First-principles data

PdTe2 [#205], neutral tellurium-site vacancy, 24-atom cell, Te-rich
functional: PET-OMat-S (machine-learned potential)
remark: doubtful: it includes the strain energy of another functional's geometry
E_form: 0.8 eV